[r2SCAN on r2SCAN+rVV10 geometries] clean C54-TiSi2(001) slab, S atom (bonded to Si and Ti of the surface) of reacted SO2 (split into 2 × O (on Si and Ti) and S (on Si and Ti)), adsorbed at an areal density of 0.64/nm² (remark: the thin slab distorts; the surface is metastable, as it has a lower form; other products may be lower): net Bader charge of the sulfur atom in the ground state = -1.05 e, S Bader charge (core-hole state, incl. hole charge) = -0.74 e, increase in the adsorbate's Bader electron population with the core hole (an overestimate of the charge transfer) = 0.71
[DFT (r2SCAN)] zinc blende ZnS, complex of sodium substituting for zinc and the hydrogen interstitial, charge state 0 (remark: leaves out electrons in basins with no nucleus): average Bader charge of 3 S atoms 2.5 Å from the defect center = -1.02 e, S Bader charge (one atom, 2.6 Å from the defect center) = -0.37 e, average Bader charge of 3 Zn atoms 3.8 Å from the defect center = 0.91 e, average Bader charge of 2 Zn atoms 3.9 Å from the defect center = 0.94 e, average Bader charge of 3 Zn atoms 4.0 Å from the defect center = 0.94 e, average Bader charge of 3 S atoms 4.3 Å from the defect center = -0.97 e
[DFT (r2SCAN)] zinc blende gallium(III) arsenide (space group No. 216), complex of sulfur substituting for arsenic and zinc substituting for gallium, charge 0, atom: S with 3 Ga at 2.44 Å and 1 Zn at 2.50 Å, part of the defect: net Bader charge on S in the ground state = -0.88 e
[DFT (r2SCAN)] 2H-molybdenum disulphide, complex of rhenium substituting for molybdenum and selenium substituting for sulfur, 2H stacking, cell parameters taken from experiment, defect charge +1: average Bader charge of 3 S atoms 2.5 Å from the defect center = -0.56 e, average Bader charge of 2 Mo atoms 2.6 Å from the defect center = 1.22 e, S Bader charge averaged over 2 atoms of the type with the lower signed value among 2 types 3.4 Å from the defect center = -0.61 e, q_Bader(S) at 3.4 Å from the defect centre (mean of 2 atoms, higher-valued of 2 distinct sets there) = -0.55 e, average Bader charge of 2 Mo atoms 3.4 Å from the defect center = 1.27 e, average Bader charge of 2 Mo atoms 4.1 Å from the defect center = 1.27 e
[DFT (r2SCAN)] tantalum mononitride (TaN) (space group No. 187), interstitial sulfur (S_i) diffusion, kick-out configuration with S in place of N at the energy minimum, taken at the highest saddle for 3D migration, with 3 Ta and 6 N around S: Bader charge on S = -0.66 e, QTAIM atomic basin volume of S = 11.4 Å³
[DFT (r2SCAN)] molybdenum disilicide (MoSi2) (space group No. 139), S at a vacancy trap on the Si sublattice, S coordination: 5 Mo + 9 Si: Bader charge on S = -0.88 e, QTAIM atomic basin volume of S = 14.8 Å³
[RPBE] Co (space group P63/mmc), interstitial S, ferromagnetic, most stable site, S next to 7 Co: Bader charge on S = -0.70 e, QTAIM atomic basin volume of S = 11.8 Å³, magnetic moment on the S atom = 0.01 μ_B, change in total magnetic moment relative to the perfect crystal = -2.9 μ_B
[DFT (r2SCAN)] tungsten carbide (WC) (space group No. 187), S at a vacancy trap on the W sublattice, sulfur with 2 C in its first coordination shell: Bader charge on S = 0.06 e, QTAIM atomic basin volume of S = 12.3 Å³
[DFT (r2SCAN)] ZrN (space group Fm-3m), S trapped at a vacancy of N, S next to 6 Zr: Bader charge on S = -1.57 e, QTAIM atomic basin volume of S = 17.9 Å³
[DFT (r2SCAN)] trimolybdenum silicide (Mo3Si) (space group No. 223), interstitial sulfur (S_i) diffusion, rate-limiting transition state for 3D diffusion, S with 3 Mo and 2 Si neighbors: Bader charge on S = -1.24 e, QTAIM atomic basin volume of S = 14.1 Å³
[r2SCAN on r2SCAN+rVV10 geometries] clean m-ZrO2(-111), S atom (bonded to H and C, and to Zr of the surface; donating an H bond to O) of intact adsorbed BuSH, adsorbed at an areal density of 0.75/nm² (remark: at best metastable, as a reacted form is lower): net Bader charge of the sulfur atom in the ground state = -0.18 e, S Bader charge (core-hole state, incl. hole charge) = -0.14 e, increase in the adsorbate's Bader electron population with the core hole (an overestimate of the charge transfer) = 0.23